Formula & Symmetry & Case & Functional & Result \\
\hline
LiAg2Al & Fm-3m, No. 225 & - & r2SCAN meta-GGA & resistivity at 300 K 4.8 μΩ cm \\
zinc blende ZnO & - & (110) plane strained biaxially by +0.8% & r2SCAN meta-GGA & energy relative to the unstrained cell 1.175 meV/atom; mean in-plane stress, positive in tension 1.834 GPa \\